Simulation summary

Crystal; Case; Method; Remark; Initial-state Al 2p binding-energy shift from the perfect crystal (one atom 2.2 Å from the defect's centre) [eV]; Initial-state Al 2p binding-energy shift from the perfect crystal (one atom 2.3 Å from the defect's centre) [eV]; Initial-state Al 2p binding-energy shift from the perfect crystal (one atom 2.8 Å from the defect's centre) [eV]
sapphire (Al2O3); substitutional Zn on the Al site next to substitutional F on the O site, charge 0; DFT-r2SCAN; such values missed their lab check, which had only other elements; 0.34; 0.13; 0.38